Calculated properties

## S<sub>3</sub>Se<sub>3</sub>Sn<sub>5</sub>Zn (R3)
PBEsol results
remark: without LO-TO splitting
highest optical phonon frequency at Γ: 213 1/cm

## CuZr<sub>4</sub> (I4/mmm)
MACE-MPA-0 (machine-learned potential) results
lowest optical phonon frequency at Γ (imaginary shown as negative): 76.73 1/cm

## Ge<sub>2</sub>HfSb<sub>2</sub>Zr (P4mm), constrained to the ZrNbGe<sub>2</sub>Sb<sub>2</sub> lattice
r2SCAN results
phonon contribution to the basal-plane electrical resistivity at 300 K: 14.31 μΩ-cm
phonon contribution to the c-axis resistivity at 300 K: 58.53 μΩ-cm
electron-phonon interaction constant lambda: 0.331
electron mean free path λ (300 K): 10.31 nm

## As<sub>4</sub>In<sub>6</sub>PSb (Pmm2)
PBEsol results
remark: without LO-TO splitting
highest optical phonon frequency at Γ: 292 1/cm

## PuCl3 (P63/m), +3% biaxial strain in the (0001) plane
BLYP+U results
remark: doubtful
density of states N(E) averaged over approximately E<sub>F</sub> ± 0.2 eV: 1.139 states/eV per atom
degree of spin polarisation around E<sub>F</sub>: 100 %

## Ba<sub>6</sub>Ge<sub>3</sub>Pb<sub>2</sub>Sn (C2)
PBEsol results
atomic volume: 35.6 Å3/atom

## BaGa2SiSe6 (P1)
r2SCAN results
E<sub>f</sub>: -1.06 eV atom⁻¹

## F<sub>6</sub>IrNa (R-3), +3% strain applied along the [1-100] axis
HSE06 results
calculated band gap: 1.83 eV

## BiF<sub>8</sub>Na<sub>5</sub> (C2/m), constrained to the Ag<sub>5</sub>BiF<sub>8</sub> lattice
WC results
calculated smallest direct gap: 4.649 eV

## Ga<sub>2</sub>MgN<sub>4</sub>Sn (Pmm2)
LDA results
remark: doubtful
static ε<sub>r</sub>: 11.2

## MoO<sub>8</sub>SiY<sub>2</sub> (I-4)
PBEsol results
remark: without LO-TO splitting
highest optical phonon frequency at Γ: 875 1/cm

## LaInAlGe2 (P3m1), on the lattice of SrInAlGe2
r2SCAN results
bulk resistivity at room temperature: 56.5 μΩ-cm

## O<sub>6</sub>TaVZr (P4<sub>2</sub>nm), constrained to the VRuTaO<sub>6</sub> lattice
PBEsol+DMFT results
largest long-lived d-shell local moment in the paramagnetic state: 1.891 μ_B
maximum short-time (τ = 0) d-shell moment: 2.126 μ_B

## BaC<sub>2</sub>O<sub>6</sub>Sr (Pm)
WC results
E<sub>f</sub>: -2.32 eV atom⁻¹

## Cd<sub>3</sub>Mg<sub>2</sub>Te<sub>5</sub> (I-4m2)
r2SCAN results
calculated density: 4.910 g/cm³
average distance from each atom to its closest neighbor: 2.813 Å
cell parameter a: 4.621 Å
c: 32.43 Å
⟨d⟩ from the Te site to its 4 NNs: 2.823 Å

## BaMgTe<sub>2</sub> (R3m)
PET-MAD-S 1.6 (machine-learned potential) results
remark: without LO-TO splitting
highest optical phonon frequency at Γ: 225 1/cm

## Cs<sub>3</sub>KLi<sub>2</sub>P<sub>2</sub> (Pm)
PBEsol results
remark: doubtful
static ε<sub>r</sub>: 15.7

## Ba<sub>4</sub>CaSe<sub>5</sub> (I4/mmm)
r2SCAN results
atomic volume: 34.9 Å3/atom

## CdTlFI2 (P2_1/m)
r2SCAN+rVV10 results
remark: doubtful: it relaxed to a cell whose proportions differ from the given one's by over 8%
atomic volume: 32.1 Å3/atom

## AlAsBN (R3m), under biaxial strain of -3% in the (11-20) plane
revM11 results
calculated band gap: 5.31 eV

## Al<sub>3</sub>PSb<sub>2</sub> (Pmm2)
TM results
calculated smallest direct gap: 0.522 eV

## LiO<sub>4</sub>PZn (I-4), -1% strain applied along the [100] axis
DD-r2SCANH results
calculated band gap: 8.66 eV

## MgO<sub>3</sub>Zn<sub>2</sub> (I4/mmm), under biaxial strain of +1.6% in the (001) plane
MS-B86bl results
E<sub>strained</sub> − E<sub>unstrained</sub>: 3.364 meV atom⁻¹
mean in-plane stress (negative in compression): 3.503 GPa

## CaMn2P2 (P-3m1), -0.75% uniaxial strain along [0001]
LDA results
calculated band gap: 0.00 eV